Calculated properties

intermetallic TiNbIn$_{2}$ in No. 123 by HSE (remark: doubtful: it includes the strain energy of another functional's geometry) → E$_{f}$ -0.16 eV/atom